Simulation summary

Within GFN1-xTB (tight binding), trigonal In4GaScN6 [No. 143] is found to have a wavenumber of the lowest-lying optical phonon at the Brillouin zone centre (negative if imaginary) of 70.71 cm⁻¹.
monoclinic BeCd2SSe2 [No. 8] was studied in DFT-PBEsol, where its wavenumber of the lowest-lying optical phonon at the Brillouin zone centre (negative if imaginary) equals 48.90 cm⁻¹.
Within PET-OMat-S (machine-learned potential), tetragonal TaNbTi4Mo2 [No. 115] is found to have a wavenumber of the lowest-lying optical phonon at the Brillouin zone centre (negative if imaginary) of 87.79 cm⁻¹.
Within SevenNet-l3i5+D3(BJ) (machine-learned potential), InScO3 [R3m] is found to have a wavenumber of the lowest-lying optical phonon at the Brillouin zone centre (negative if imaginary) of 106.7 cm⁻¹.
Within r2SCAN+D3(BJ), monoclinic C7H5IO2 [No. 4] is found to have a wavenumber of the lowest-lying optical phonon at the Brillouin zone centre (negative if imaginary) of 27.16 cm⁻¹.
Within rev-vdW-DF2, trigonal Re2SSe3 [No. 156] (remark: doubtful: it relaxed to a cell whose proportions differ from the given one's by over 8%) is found to have a wavenumber of the lowest-lying optical phonon at the Brillouin zone centre (negative if imaginary) of 22.20 cm⁻¹.
orthorhombic Lu3ZrAs4 [No. 65] was studied in PET-OMat-S (machine-learned potential), where its wavenumber of the lowest-lying optical phonon at the Brillouin zone centre (negative if imaginary) equals 71.56 cm⁻¹.
Within rVV10, C6H14N4O4Te2 [P-1] is found to have a wavenumber of the lowest-lying optical phonon at the Brillouin zone centre (negative if imaginary) of 41.47 cm⁻¹.
tetragonal Sr3Zr2Se7 [No. 139] was studied in PET-OMat-S (machine-learned potential), where its wavenumber of the lowest-lying optical phonon at the Brillouin zone centre (negative if imaginary) equals -55.67 cm⁻¹.
Hf3Al5 [Pmmm] was studied in SevenNet-l3i5 (machine-learned potential), where its wavenumber of the lowest-lying optical phonon at the Brillouin zone centre (negative if imaginary) equals 81.76 cm⁻¹.
tetragonal YTiNbIr2 [No. 119] was studied in HSE03, where its wavenumber of the lowest-lying optical phonon at the Brillouin zone centre (negative if imaginary) equals 105.4 cm⁻¹.
monoclinic ZnPb2S2Se [No. 5] was studied in vdW-DF2, where its wavenumber of the lowest-lying optical phonon at the Brillouin zone centre (negative if imaginary) equals 39.63 cm⁻¹.